Computed values

- amorphous In-Ga-Zn-O (In:Ga:Zn = 2:1:2), O atom (bonded to 3 In and 1 Ga; 2.96 Å from the defect) at an O vacancy (charge 0; the missing O was bonded to 2 In and 1 Ga; nearest metals In at 1.5 Å, In at 2.0 Å, Ga at 2.1 Å, Ga at 3.2 Å and Zn at 3.4 Å): r²SCAN (remark: such values missed their lab check; a learned potential made the glass) ¹⁷O NMR quadrupolar coupling parameter C_Q 2.58 MHz, EFG asymmetry parameter η 0.18
- diamond cubic Si (Fd-3m, No. 227), Te substitutional adjacent to a S substitutional, lowest-energy structure taken separately for each charge: r²SCAN relaxation volume ΔV_rel of the 0 charge state 10.4 Å^3, dE_f/dε for biaxial strain in the (001) plane, tension positive, q = 0 -80 meV/%, dE_f/dε for uniaxial stress ∥ [110] (ε > 0 in tension, q = 0, min. over orientations) -51 meV/%, strain derivative of the defect formation energy for uniaxial stress along [110] (tensile strain positive), charge state 0, maximum over defect orientations -24 meV/%
- cubic In2O3, As incorporated on the O sublattice, relaxed off-site As, interstitial–vacancy-like configuration, defect charge +3: HSE06 on-site force constant of As along the softest direction 14.8 eV/Å², middle eigenvalue of the on-site force-constant matrix of As 21.0 eV/Å², on-site IFC of As (stiffest axis) 24.7 eV/Å²
- the reaction H2O2* → 2 OH* on Mo(110) precovered with 1.7 C6H6 per nm², 1.75 nm² cell: harmonic transition-state theory on optB88-vdW//rev-vdW-DF2 (remark: the same calculation in rev-vdW-DF2 missed its lab check on clean surfaces' barriers; no saddle, as the path falls straight to the products; may be too fast, as any rise to the separated fragments isn't counted; a reactant or product has no intact minimum) log10 of the reverse rate constant in s⁻¹ at 300 °C, per site at unit coverages -30.0
- aqueous Sn(OH)F2-OSn(OH)3 + F⁻ reaction (Sn–O cleavage, SnO2 cluster model), 3 additional explicit water molecules, 1 M etchant, pathway in which the metal first binds the incoming group: B3LYP-D4/C-PCM (remark: this method missed its lab check; the metal has fewer neighbors than in many solids, so may react far more easily than its film; the metal may hold too few waters; ωB97M-V's barriers on metals are below measured ones; forms with a further bridge, which can be much lower, were left out) Gibbs free energy increase at 25 °C between the two points that define the ωB97M-V barrier 69.9 kJ mol⁻¹
- cubic VC (Fm-3m, No. 225), interstitial B diffusion, B2H6 and H2 partial pressures of 1 bar each, dilute-solution approximation, compound formation neglected: PBEsol + harmonic transition-state theory on rescaled r2SCAN geometries and vibrations (remark: not checked against measurements; run without spin, though r2SCAN would give the crystal moments; beyond the dilute limit, so only a formal value) log₁₀ of the permeability Φ (atoms m⁻¹ s⁻¹) at 800 °C 9.0
- perovskite BaZrO3 with 1 Y for Zr and 1 interstitial H in 8 formula units, lowest arrangement found, stress-free, space group P1, pseudocubic axes a ≤ b ≤ c: PBEsol (remark: the same calculation in r2SCAN+rVV10 missed its lab check; the cell is polar, so this may be a frozen ferroelectric's response) soft-mode frequency along the a axis 103 cm^-1, polar soft-mode frequency ωSM along b 96 cm^-1, c-axis soft-mode frequency 128 cm^-1, soft-mode fraction of the ionic dielectric constant along a 0.15, soft-mode share of the b-axis lattice permittivity 0.12, c-axis soft-mode contribution normalized to the c-axis ionic dielectric constant 0.15
- orthorhombic ZrSi2 (Cmcm, No. 63), Zn incorporated on the Zr sublattice, element-rich limits at μi = μi(pure element) or where a vacancy formation energy reaches zero, other compounds neglected: optB86b-vdW on r2SCAN geometries (remark: not checked against measurements) heat of solution of bulk zinc at the Zr-rich limit 4.09 eV, heat of solution of bulk zinc at the Si-rich limit 2.08 eV
- A-type La2O3, N incorporated on the O sublattice adjacent to Ge incorporated on the La sublattice, charge +3, spin 1/2, on the O site with 4 La at a mean 2.39 Å, about C1 symmetry, nucleus: La with 6 O at 2.29 to 2.76 Å and 1 N at 2.71 Å, 2.71 Å from the atom with the most spin: DD-PBE0 on HSE06 geometries spin-up minus spin-down electron count in the atom's Voronoi cell 0.004 electrons
- NO on a C54 TiSi2(131) surface terminated by both Si and Ti atoms (indexed with a < b < c): detailed balance with unit sticking on optB88-vdW//rev-vdW-DF2 (remark: the same calculation in rev-vdW-DF2 missed its lab check on binding energies) log10 k_des (s⁻¹) at 200 °C -22.5, log10 k_des (s⁻¹) at 300 °C -15.6, log10 k_des (s⁻¹) at 400 °C -10.7
- ordinary-density a-SiO2 constructed with a bond-switching algorithm, one HCl molecule: transition-state theory on rev-vdW-DF2 on r2SCAN+rVV10 geometries (remark: not checked against measurements; the glass is a bond-switching model; uncertain by an order of magnitude or more; a real film may be far more permeable; in some cells the gas only turns or shifts at the saddle, or the top is approximate, as no saddle converged) common logarithm of the infinite-dilution permeability in mol m⁻¹ s⁻¹ Pa⁻¹ at T = 200 °C (median of 5 supercells) -27.8, common logarithm of the infinite-dilution permeability in mol m⁻¹ s⁻¹ Pa⁻¹ at T = 400 °C (median of 5 supercells) -24.1, common logarithm of the infinite-dilution permeability in mol m⁻¹ s⁻¹ Pa⁻¹ at T = 900 °C (median of 5 supercells) -20.3
- hydrogenated amorphous silicon carbonitride (SiCN:H) with 21% H (modelled as Si46N32C26H28), reaction Si-N + H2 → Si-H + H-N of one molecule with one Si-N bond, at one 1.81 Å bond picked as typical, with the attacked Si bonded to 3 N and 1 C, and the leaving N to 3 Si at angles of 113° and 121° to the bond: transition-state theory on r2SCAN+rVV10 (remark: not checked against measurements; the glass is a bond-switching model; other bonds change too; no tunnelling or back reaction) log10 of the pre-exponential factor in s⁻¹ at 25 °C, including the zero-point contribution 12.7, log10 of the pre-exponential factor in s⁻¹ at 400 °C, including the zero-point contribution 12.4, log10 of the pre-exponential factor in s⁻¹ at 900 °C, including the zero-point contribution 12.2
- rhombohedral BaTiO3 (R3m, No. 160), Ir incorporated on the Ti sublattice: HSE06 minimum Ir–O interatomic distance in charge state +1 1.87 Å, magnitude of the Ir displacement from its lattice site for defect charge +1 0.18 Å, minimum Ir–O interatomic distance in charge state 0 1.97 Å, magnitude of the Ir displacement from its lattice site for defect charge 0 0.18 Å, minimum Ir–O interatomic distance in charge state -1 2.07 Å, magnitude of the Ir displacement from its lattice site for defect charge -1 0.17 Å
- amorphous In-Ga-Zn-O (In:Ga:Zn = 1:2:1), O atom (bonded to 2 In and 1 Zn; 2.95 Å from the defect) at an O vacancy holding two H (charge +2; as one H on metal and a hydroxyl; the missing O was bonded to 2 In, 1 Ga and 1 Zn; nearest metals Zn at 2.0 Å, In at 2.2 Å, In at 2.3 Å, Ga at 2.5 Å and In at 3.4 Å): LAK on r2SCAN geometries (remark: such values missed their lab check; a learned potential made the glass) ¹⁷O NMR quadrupolar coupling parameter C_Q 4.35 MHz
- gallium zinc oxide (amorphous, 2 Ga per 1 Zn), O atom (bonded to 2 Ga and 1 Zn at 1.82 to 2.03 Å) (the higher in coupling of 2 such), pristine, quenched model 3: LAK on r2SCAN geometries (remark: such values missed their lab check; a learned potential made the glass) ¹⁷O NMR quadrupolar coupling parameter C_Q 5.41 MHz
- clean (-111)-oriented monoclinic ZrO2 surface, Cl atom (in Cl5W; bonded to W, and to Zr of the surface; one of 2 alike) of reacted WCl6 (split into Cl5W (on O and Zr) and Cl (on Zr)), adsorbate coverage of 0.75 per nm²: r2SCAN ΔSCF on r2SCAN+rVV10 geometries (remark: not checked against measurements; other products may be lower) initial-state contribution to the Cl 2p3/2 core-level shift relative to Cl bonded to W in gas-phase WCl6 -0.31 eV
- V_O near the interface of m-HfO2 (001) over amorphous SiO2, at a depth of 1.5 Å in monoclinic HfO2 from interface 1: TASK (remark: one site in one model; shallow levels aren't counted; the defect moves or rebonds away from this site; its rebonding leaves an atom further out short of a bond) stable charge state at EF = E_CBM of monoclinic HfO2 -2 e
- SiMe3(NMe2) adsorbed on bare tetragonal SrTiO3(001), TiO2-ended, coverage 0.83 per nm², reacted: split into SiC4H12N (on O and Ti) and CH3 (on Ti), 1 Si-C bond opened: ωB97M-V//r2SCAN+rVV10 (remark: not checked against measurements; the real surface's reconstruction is left out; other products may be lower) energy of reactive adsorption from the gas phase, negative for exothermic adsorption -1.90 eV
- amorphous In-Ga-Zn-O (In:Ga:Zn = 1:4:1), O atom (bonded to 3 Ga; 3.70 Å from the defect) at an O vacancy holding two H (charge +2; as one H on metal and a hydroxyl; the missing O was bonded to 2 Ga and 1 Zn; nearest metals Ga at 1.9 Å, Ga at 2.2 Å, Zn at 2.6 Å, Ga at 3.0 Å and Ga at 3.6 Å): LAK on r2SCAN geometries (remark: such values missed their lab check; a learned potential made the glass) ¹⁷O NMR quadrupolar coupling parameter C_Q 5.02 MHz
- gaseous Hf(OMe)3(OSiMe3)⁺, doublet, cation of: trimethoxo(trimethylsiloxo)hafnium: ωB97X-D3(BJ) distance from the Hf centre to the nearest ligand O atom 1.904 Å, max. central atom-ligand distance d(Hf-O) 2.051 Å, smallest O–Hf–O valence angle 101 °, maximum bond angle θ(O-Hf-O) 113 °
- indium zinc oxide (amorphous, 2 In per 1 Zn), In atom (bonded to 5 O at 2.09 to 2.18 Å), pristine, quenched model 3: LAK on r2SCAN geometries (remark: such values missed their lab check, which had only other elements; a learned potential made the glass) ¹¹⁵In quadrupolar coupling constant C_Q -143 MHz
- ferroelectric orthorhombic HfO2, La incorporated on the Hf sublattice, charge +1, spin 1, about C1 symmetry, nucleus: O with 2 Hf at 2.02 to 2.13 Å, 1 O at 2.29 Å and 1 La at 2.49 Å, 2.29 Å from the atom with the most spin: HSE06 (remark: a lower, rearranged state exists; the defect's images may have set the spin's place; the electron may be partly the host's own) spin-up minus spin-down p occupation in the atom's PAW sphere 0.319 electrons
- β-Ga2O3, Fe incorporated on the Ga sublattice adjacent to Al incorporated on the Ga sublattice, charge 0, spin 5/2, on the Ga site with 6 O at a mean 2.00 Å and the Ga site with 6 O at a mean 2.00 Å, about C1 symmetry, nucleus: O with 3 Ga at 1.86 to 2.08 Å and 1 Fe at 2.05 Å, 2.05 Å from the atom with the most spin: r2SCAN on HSE06 geometries (remark: in a test radical the isotropic part was over 25% off the all-electron value) ¹⁷O isotropic hyperfine coupling constant -11.4 MHz, anisotropic ¹⁷O hyperfine coupling constant b (A∥ = a + 2b) -3.04 MHz
- atomic H coadsorbed with a pre-existing N adlayer (14.8 atoms nm⁻²) on Si-terminated Mo3Si(110), simulation cell of 1.35 nm² in the surface plane: rev-vdW-DF2 (remark: the surface itself rearranges; the layer rearranges into a lower form than its reference; the layer has a lower arrangement that the search missed; may include a further rebuilding of the surface) q_ads (Bader) -0.64 e, highest harmonic vibrational frequency of the adsorbate 2156 cm^-1
- H2* dissociation to 2 H* on Rh(211) pre-covered with 7.5 O atoms/nm², simulation cell of 1.07 nm² in the surface plane: harmonic transition-state theory on r2SCAN+rVV10//rev-vdW-DF2 (remark: the same calculation in rev-vdW-DF2 missed its lab check on clean surfaces' barriers; any barrier to entering the layer is left out; the slab's lower magnetic state isn't used) base-10 logarithm of the reaction probability per incident gas molecule at 300 °C, if not blocked by the layer 0.0
- Ni(CH2CHCH2)2* → Ni(CH2CHCH2)(CH2CHCH)* + H* on I-precovered, Si-terminated NiSi2(111) (5.2 I/nm²), simulation cell of 1.15 nm² in the surface plane: harmonic transition-state theory on optB88-vdW//rev-vdW-DF2 (remark: the same calculation in rev-vdW-DF2 missed its lab check on clean surfaces' barriers; may be too fast, as any rise to the separated fragments isn't counted) log10 of the rate constant of the forward reaction in s⁻¹ at 200 °C 4.1, log10 of the rate constant of the forward reaction in s⁻¹ at 300 °C 5.7, log10 of the rate constant of the forward reaction in s⁻¹ at 400 °C 6.8, base-10 logarithm of the reaction probability per incident gas molecule at 300 °C, if not blocked by the layer 0.0
- monoclinic ZrO2, space group P21/c, with Sc on 6.25% and W on 3.12% of cation sites, zero stress, one Zr29Sc2WO64 special quasirandom structure (SQS): HSE06 (remark: not checked against measurements) theoretical VBM–CBM gap (counting any defect levels) 4.01 eV
- (0001) surface of β-Si3N4 bearing 6.0 NH2 and 6.0 NH per square nanometer, band of the symmetric Si-N stretch of NH bonded to two Si (mixed with the symmetric Si-C stretch of CH3 bonded to Si; rock of CH3 bonded to Si; one mode per cell) at the reacting site after the step N-H* + SiMe2(NMe2)2 → N-SiMe2(NMe2)* + HNMe2, lateral cell size 1.5 nm²: rev-vdW-DF2 (remark: such values missed their lab check in r2SCAN+rVV10; the product may have lower forms; less sure, as it couples to atoms that were held) ν̃_harm 687 cm^-1
- hexagonal HfB2 (P6/mmm, No. 191), interstitial Cr diffusion: optB86b-vdW on r2SCAN geometries (remark: not checked against measurements) Em in the (001) plane 1.43 eV, barrier to long-range 3D migration 1.61 eV, true interstitial energy above the ground-state configuration on a host lattice site 0.73 eV, migration barrier for purely interstitial diffusion, without occupying a host lattice site 0.70 eV
- MgZnO2 (Pmc21) with Nb replacing 6.25% of the Mg atoms, i.e. 1.3×10²¹ Nb atoms per cm³, ordered alloy phase, periodic dopants in the neutral charge state, undoped r2SCAN lattice vectors, spin-orbit effects omitted: LAK on r2SCAN geometries (remark: not checked against measurements) total magnetization per dopant atom 2.02 μB, Nb magnetic moment 1.51 μB, magnetic moment on the atoms neighboring Nb 0.12 μB
- aqueous conversion of [Co(C2H3N3)2(H2O)4]³⁺ (octahedral, singlet, ligand bound by 2 ring N, protonated at ring N ×2) to [Co(C2H3N3)(C2H4N3)(OH)(H2O)3]³⁺ (octahedral, quintet, ligand bound by 2 ring N, protonated at ring N ×3), balanced by liquid water; ligand, in any protonation state: 1,2,4-triazole: r2SCAN-D4/SMD//B3LYP-D4 with no outer waters (remark: not checked against measurements) standard free energy change ΔG° at 25 °C 62.9 kJ mol⁻¹
- NiCl2 (10-14) with one NiCl2 unit added, reaction Ni* + 2 Cl* + 2 CH3OH(g) → Ni(OCH3)2(g) + 2 HCl(g) at the added Ni atom (originally bonded to 4 Cl), lateral cell area of 1.44 nm²: ωB97M-V//r2SCAN+rVV10 (remark: r2SCAN+rVV10 missed its lab check on which materials etch) overall ΔE per removed atom 3.06 eV